DFT results

Cu3SiTe4 (I-42m), (101) surface by r2SCAN+rVV10 → work function Φ 5.1 eV
NaAlF<sub>4</sub>(010) (Cmcm)/YOF(01-12) (R-3m) heterostructure by r2SCAN+rVV10 with HSE06 band edges → valence-band edge of NaAlF<sub>4</sub> above that of YOF -2.16 eV, conduction-band edge of NaAlF<sub>4</sub> above that of YOF 0.475 eV